r2SCAN run on AlB2GaInSb5 [Cm, monoclinic] finished: V/N = 25.4 A^3/atom
PBEsol+DMFT run on Fe4Ir, (110) film, about 9 Å thick ({310} on the underlying cubic axes), with Ru for the outermost Fe finished: maximum dynamically screened moment of a d shell in the paramagnetic state = 2.392 μB, max. instantaneous d moment = 2.697 μB
PBEsol run on AlB8Ta3 [P6/mmm, hexagonal], neutral V_Al center, relative to the pure elements, supercell of 48 atoms (remark: doubtful) finished: E_form = -0.01 eV
HSE06 run on Hf3Se8Te2Ti2, Cl_Se center (site 1 of 8) in a sheet, 1/16 substitution finished: calculated maximum gap around the Fermi energy = 0.235 eV, calculated E_LUMO − E_HOMO = 0.000 eV
r2SCAN+rVV10 run on FeNiZn2 [P4mm, tetragonal], Os_Fe center, 1/8 substitution finished: DOS near E_F (about ±0.4 eV) = 0.450 states/eV per atom, spin polarization ratio near the Fermi energy = -21.41 %, M_tot per cell = 23.66 μB, highest spin moment of any atom = 2.952 μB
r2SCAN+rVV10 run on Cd3HgZn2S6 [P3m1], N substituting for S (site 5 of 6), 1 in 18 finished: energy of substitution = 3.93 eV
PBEsol run on Cd6S2Se3Te [P31m, trigonal] (remark: without LO-TO splitting) finished: highest-frequency Γ mode without LO–TO splitting = 274 1/cm
PBEsol run on InN4Sc2Y [P2/m, monoclinic] (remark: doubtful) finished: static relative permittivity = 53.1
r2SCAN+rVV10 run on In2GaAs2Sb [P-3m1], Al substituting for Ga, 1 in 4 (remark: doubtful: it includes the strain energy of another functional's geometry) finished: energy of substitution = -0.40 eV
r2SCAN run on TaCo2Al [Fm-3m], (110) surface, 4.2 Å film finished: γ_surf = 2.67 J m⁻²
SCAN+rVV10 run on AgAlO4Zn2 [I-42m, tetragonal], N_O center, 1/20 substitution (remark: doubtful: it includes the strain energy of another functional's geometry) finished: energy of substitution = 4.22 eV
PBEsol run on HfMgO3 [R-3, rhombohedral] finished: formation enthalpy = -3.19 eV per atom
PET-MAD-S 1.6 (machine-learned potential) run on C4HfNZr7 [R3m, rhombohedral] finished: formation enthalpy = -1.02 eV per atom
PBEsol run on Cu2In3Y3 [P31m, trigonal] finished: DOS near E_F (about ±0.4 eV) = 0.648 states/eV per atom
LDA run on Mn2As2O7 [C2/m], (110) surface, 5.2 Å film (remark: not the ground state) finished: electron affinity = 4.60 eV
HSE06 run on CsI3V [P63/mmc, hexagonal], neutral v_I center, relative to the pure elements, supercell of 30 atoms (remark: not the ground state) finished: E_form = 3.03 eV